DFT results

MgY2O4 [Imma] | DD-RSH-CAM | theoretical smallest direct gap 6.685 eV
RbLaIn2Cl6 [R3], (10-10)-plane biaxial strain: +1.6%, cell clamped out of plane | r²SCANh | theoretical smallest direct gap 4.683 eV